compound & symmetry & case & functional & remark & result & measured \\
\hline
C13H9BrN2O2Se & P21/c & - & optPBE-vdW & - & effective mass of electrons 5.29 m_0 & - \\
Pd$_{2}$Se$_{3}$ & No. 166 & - & r2SCAN+rVV10 & - & a-axis length 3.753 Å; cell length c 48.26 Å; ρ 7.612 g/cm³; average distance from each atom to its closest neighbor 2.493 Å & - \\
ordered Zr$_{0.25}$Ti$_{0.75}$Se$_{2}$ & No. 166 & - & HSE06+D3(BJ) & - & c$_{33}$ 62.42 GPa; c$_{44}$ 7.59 GPa; VRH Poisson's ratio 0.284 & - \\
YSc$_{2}$Au$_{3}$ & No. 123 & - & WC & - & reflectance at 589 nm 37.99 %; RI at 589 nm 1.600; imaginary part of the refractive index at 589 nm 1.887; RI at 193 nm 1.427; imaginary part of the refractive index at 193 nm 2.385 & - \\
Fe$_{4}$CoNi$_{2}$ & No. 42 & (001) biaxial strain, ε = +1% & PBEsol & - & maximum first-shell Co–neighbour separation r$_{max}$ 2.444 Å; ε$_{zz}$ (z normal to the (001) plane) -0.771 % & - \\
CsCl-type RhIn & No. 221 & (110) biaxial strain, ε = +0.5% & OFR2 & - & electronic DOS in a window of about ±0.2 eV centered on the Fermi energy 0.602 states/eV per atom; average v$_{F}$ 3.802 10⁵ m/s; strain energy 0.441 meV atom⁻¹; mean in-plane stress σ$_{∥}$ (positive = tensile) 1.087 GPa & - \\
ordered Sn$_{2.5}$Ge$_{0.5}$C$_{2}$ & No. 8 & - & r²SCAN & - & electronic DOS in a window of about ±0.2 eV centered on the Fermi energy 0.165 states/eV per atom & - \\
Ta$_{3}$TiRh$_{4}$Cu$_{16}$ & No. 215 & - & PBEsol & - & electronic DOS in a window of about ±0.4 eV centered on the Fermi energy 0.484 states/eV per atom & - \\
HI$_{3}$ & No. 11 & external pressure of 1.5 GPa & PBEsol+D3 & - & theoretical direct band gap 0.446 eV & - \\
SnReTe4 & P2/m & - & optB88-vdW & - & electronic DOS in a window of about ±0.2 eV centered on the Fermi energy 0.653 states/eV per atom & - \\
Ca$_{2}$LaYMg$_{4}$Si$_{4}$ & No. 12 & - & WC & - & theoretical energy gap 0.00 eV & - \\
MgTi$_{3}$Ru$_{4}$ & No. 166 & (0001) biaxial strain, ε = +1% & HSE06 & - & electronic DOS in a window of about ±0.2 eV centered on the Fermi energy 0.407 states/eV per atom; strain energy 2.695 meV atom⁻¹; mean in-plane stress σ$_{∥}$ (positive = tensile) 3.327 GPa & - \\
ZrCd$_{2}$ & No. 141 & - & mBEEF & - & electronic DOS in a window of about ±0.4 eV centered on the Fermi energy 0.870 states/eV per atom & - \\
Pt$_{2}$Al & No. 62 & (010) biaxial strain, ε = -2.4% & PBEsol & - & electronic DOS in a window of about ±0.4 eV centered on the Fermi energy 0.373 states/eV per atom; strain energy 16.60 meV atom⁻¹; mean in-plane stress σ$_{∥}$ (positive = tensile) -8.094 GPa & - \\
CaZn$_{3}$O$_{4}$ & No. 8 & P1 site ordering, fraction of unlike pairs = 46% & HSE06 & doubtful: a label or description may not fit the structure that was computed & theoretical energy gap 3.12 eV & - \\
Pb$_{3}$O$_{4}$ (red lead) & No. 14 & - & rVV10 & - & ρ 8.544 g/cm³; average distance from each atom to its closest neighbor 2.228 Å; a-axis length 8.353 Å; b lattice parameter 5.325 Å; cell length c 6.041 Å; β (conventional cell) 97.37 degrees & Pb3O4 (P42/mbc): density = 8.8 g/cm³ (powder, red lead pigment, specific gravity) \\
Ca2AgPd3Al4 & P-4m2 & on the lattice of Sr2AgPd3Al4 & r²SCAN & - & electronic DOS in a window of about ±0.2 eV centered on the Fermi energy 0.478 states/eV per atom & - \\
Ag$_{2}$CuAsS$_{4}$ & No. 5 & - & M06-SX & - & theoretical energy gap 1.64 eV & - \\
Co4PtNi & P-6m2 & - & r²SCAN & - & net magnetization 1.40 μ_B/atom & - \\
CmS$_{2}$ & No. 11 & -0.8% strain applied along the [001] axis & HSE06 & - & net magnetization 0.00 μ_B/atom & - \\
6R-TaS2 & R3m & - & OFR2 & - & theoretical energy gap 0.00 eV & - \\
TiCu$_{4}$Cd & No. 216 & in the unit cell of ZrCu$_{4}$Cd & MACE-MPA-0 (machine-learned potential) & - & Hill-averaged shear modulus G$_{H}$ 42.12 GPa; Young's modulus (Voigt–Reuss–Hill average) 108.2 GPa; c$_{11}$ 125.1 GPa; c$_{12}$ 62.49 GPa; c$_{44}$ 51.40 GPa; VRH Poisson's ratio 0.284 & - \\
In2BiSb & P-4m2 & - & PBEsol & - & Hill-averaged shear modulus G$_{H}$ 16.19 GPa; Young's modulus (Voigt–Reuss–Hill average) 42.65 GPa; c$_{11}$ 63.61 GPa; c$_{12}$ 21.86 GPa; c$_{13}$ 31.62 GPa; c$_{33}$ 53.15 GPa & - \\
Co$_{3}$AgCu$_{4}$ & No. 8 & applied [100]–[010] shear of +1.12% & PBEsol & - & net magnetization 0.60 μ_B/atom & - \\
Pt$_{2}$NiAgTi$_{8}$ & No. 10 & - & EAM (force field) & - & wavenumber of the lowest-lying optical phonon at the Brillouin zone centre (negative if imaginary) 51.00 1/cm & - \\
ordered Ge$_{0.6}$Sn$_{0.4}$Se$_{0.2}$Te$_{0.8}$ & No. 44 & (001) biaxial strain, ε = +2% & PBEsol & - & theoretical energy gap 0.00 eV & - \\
AsS (arsenic monosulfide) & No. 36 & external pressure of 4.5 GPa & LDA & - & electronic DOS in a window of about ±0.4 eV centered on the Fermi energy 0.368 states/eV per atom & - \\
K2AuLiTe2 & C2/m & - & PBE0-1/3 & - & photon energy at which the absorption coefficient reaches 10 μm⁻¹ 4.229 eV; reflectance at 589 nm 12.85 %; RI at 589 nm 2.117; imaginary part of the refractive index at 589 nm 0.000; RI at 193 nm 1.988; imaginary part of the refractive index at 193 nm 1.538 & - \\
TiSe$_{2}$ (titanium diselenide) & No. 194 & - & TM & - & electronic DOS in a window of about ±0.2 eV centered on the Fermi energy 0.349 states/eV per atom & - \\
Ca2Pd3AgGa4 & P-4m2 & +1% biaxial strain in the (001) plane & PET-OMAD-S (machine-learned potential) & - & strain energy 0.472 meV atom⁻¹; mean in-plane stress σ$_{∥}$ (positive = tensile) 0.376 GPa & - \\
GdO$_{2}$ & No. 12 & - & r²SCAN & - & cell volume per atom 13.5 Å³ per atom & - \\
MnCo2Pb & Fm-3m & -1.5% uniaxial strain along [001] & PBEsol & - & net magnetization 1.28 μ_B/atom & - \\